First-principles data

intermetallic Co₂CuAl (space group I4/mmm) / PET-OMat-S (machine-learned potential) / Voigt–Reuss–Hill shear modulus 62.70 GPa / Young's modulus (Voigt–Reuss–Hill average) 166.1 GPa / elastic tensor component C11 217.2 GPa / elastic tensor component C12 144.3 GPa / elastic tensor component C13 133.4 GPa / elastic tensor component C33 178.2 GPa
Zr₃Y₃SbAs₅ (space group Cm) / PET-MAD-S 1.6 (machine-learned potential) / Voigt–Reuss–Hill shear modulus 57.98 GPa / Young's modulus (Voigt–Reuss–Hill average) 143.4 GPa / maximum zone-centre vibrational frequency of the computational cell 236.9 1/cm / mixing energy relative to YZrSb₂ and YZrAs₂ in the R3̄m structure 7.105 meV per atom / Hill-averaged Poisson ratio 0.237 / isotropic aggregate VP 5.189 km/s
strontium zinc oxide (Sr₄ZnO₅) (space group I4/mmm) / MACE-MPA-0 (machine-learned potential) / Voigt–Reuss–Hill shear modulus 54.11 GPa / Young's modulus (Voigt–Reuss–Hill average) 133.2 GPa / elastic tensor component C11 143.9 GPa / elastic tensor component C12 45.75 GPa / elastic tensor component C13 49.56 GPa / elastic tensor component C33 165.6 GPa
Mg3PCl3 (space group Pm-3m) / PET-OMat-S (machine-learned potential) / Voigt–Reuss–Hill shear modulus 35.85 GPa / Young's modulus (Voigt–Reuss–Hill average) 88.13 GPa / elastic tensor component C11 104.2 GPa / elastic tensor component C12 29.24 GPa / elastic tensor component C44 34.80 GPa / Hill-averaged Poisson ratio 0.229
intermetallic ZnYSn₂ (space group P4/mmm) / HSEsol / Voigt–Reuss–Hill shear modulus 24.98 GPa / Young's modulus (Voigt–Reuss–Hill average) 67.12 GPa / elastic tensor component C11 96.33 GPa / elastic tensor component C12 67.88 GPa / elastic tensor component C13 52.36 GPa / elastic tensor component C33 106.2 GPa
Ni₃ZnSr₂Si₄N₂ (space group C222) / PET-OMat-S (machine-learned potential) / Voigt–Reuss–Hill shear modulus 51.93 GPa / Young's modulus (Voigt–Reuss–Hill average) 134.8 GPa / maximum zone-centre vibrational frequency of the computational cell 947.3 1/cm / mixing energy relative to SrNi₂Si₂N and SrZn₂Si₂N in the I4/mmm structure -1.918 meV per atom / Hill-averaged Poisson ratio 0.298 / isotropic aggregate VP 5.980 km/s
manganese iridium bromide (MnIrBr₆) (space group R3̄) / PET-OMat-S (machine-learned potential) / Voigt–Reuss–Hill shear modulus 13.79 GPa / Young's modulus (Voigt–Reuss–Hill average) 34.39 GPa / elastic tensor component C11 32.25 GPa / elastic tensor component C12 9.59 GPa / elastic tensor component C13 18.72 GPa / elastic tensor component C33 61.92 GPa
LaNi3ZnAl (space group P2/m) / MACE-MPA-0 (machine-learned potential) / Voigt–Reuss–Hill shear modulus 46.76 GPa / Young's modulus (Voigt–Reuss–Hill average) 121.7 GPa / Hill-averaged Poisson ratio 0.302 / isotropic aggregate VP 4.802 km/s / polycrystalline transverse sound velocity 2.558 km/s / Debye temperature ΘD from the average sound velocity 339.2 K
Al₄InSb₄P (space group Cm) / GGA-PBEsol / Voigt–Reuss–Hill shear modulus 29.21 GPa / Young's modulus (Voigt–Reuss–Hill average) 74.62 GPa / maximum zone-centre vibrational frequency of the computational cell 391.9 1/cm / mixing energy relative to InAl₄Sb₅ and InAl₄P₅ in the Cm structure 22.40 meV per atom / Hill-averaged Poisson ratio 0.277 / theoretical Vickers hardness (Hv, empirical model) 4.411 GPa
MgK₂BrClI₂ (space group Immm) / SevenNet-0 (machine-learned potential) / Voigt–Reuss–Hill shear modulus 6.95 GPa / Young's modulus (Voigt–Reuss–Hill average) 18.53 GPa / maximum zone-centre vibrational frequency of the computational cell 238.1 1/cm / Hill-averaged Poisson ratio 0.334 / isotropic aggregate VP 2.951 km/s / polycrystalline transverse sound velocity 1.474 km/s
cadmium mercury zinc telluride (Cd₂Hg₂ZnTe₅) (space group R3m) / PET-OMat-S (machine-learned potential) / Voigt–Reuss–Hill shear modulus 14.81 GPa / Young's modulus (Voigt–Reuss–Hill average) 38.85 GPa / elastic tensor component C11 56.94 GPa / elastic tensor component C12 23.73 GPa / elastic tensor component C13 20.85 GPa / elastic tensor component C33 64.28 GPa
intermetallic AlHfBi (space group P4/nmm) / PET-OMat-S (machine-learned potential) / Voigt–Reuss–Hill shear modulus 24.53 GPa / Young's modulus (Voigt–Reuss–Hill average) 65.67 GPa / elastic tensor component C11 88.88 GPa / elastic tensor component C12 60.83 GPa / elastic tensor component C13 52.75 GPa / elastic tensor component C33 98.66 GPa
intermetallic TaNb₃Pt (space group Cm) / PET-OMat-S (machine-learned potential) / Voigt–Reuss–Hill shear modulus 60.49 GPa / Young's modulus (Voigt–Reuss–Hill average) 164.2 GPa / maximum zone-centre vibrational frequency of the computational cell 233.4 1/cm / mixing energy relative to Ta₄Pt and Nb₄Pt in the I4/m structure -0.762 meV per atom / Hill-averaged Poisson ratio 0.357 / isotropic aggregate VP 4.709 km/s
CuAu-ordered AlGaN2 (space group P-4m2) / r2SCAN meta-GGA / Voigt–Reuss–Hill shear modulus 117.3 GPa / Young's modulus (Voigt–Reuss–Hill average) 294.7 GPa / maximum zone-centre vibrational frequency of the computational cell 721.3 1/cm / mixing energy relative to GaN and AlN in the F4̄3m structure 0.868 meV per atom / Hill-averaged Poisson ratio 0.257 / isotropic aggregate VP 8.688 km/s
LaGeNO₂ (space group Imma) / GGA-PBEsol / Voigt–Reuss–Hill shear modulus 97.31 GPa / Young's modulus (Voigt–Reuss–Hill average) 248.9 GPa / Hill-averaged Poisson ratio 0.279 / isotropic aggregate VP 6.529 km/s / polycrystalline transverse sound velocity 3.615 km/s
gallium sulfide (GaS) (space group Pnnm) / GGA-PBEsol / Voigt–Reuss–Hill shear modulus 24.66 GPa / Young's modulus (Voigt–Reuss–Hill average) 57.76 GPa / maximum zone-centre vibrational frequency of the computational cell 385.4 1/cm / Hill-averaged Poisson ratio 0.171 / isotropic aggregate VP 3.837 km/s / polycrystalline transverse sound velocity 2.417 km/s